Computed values

compound; symmetry; case; method; result
Co1 Ir2 Ni5 Si8; Pm; [010] axis strained uniaxially by +2%; DFT (LDA); D(E) averaged from about 0.4 eV below to about 0.4 eV above EF 0.321 states/eV per atom
Zr2VW3; Cmmm; -; DFT-PBE; D(E) averaged from about 0.2 eV below to about 0.2 eV above EF 1.091 states/eV per atom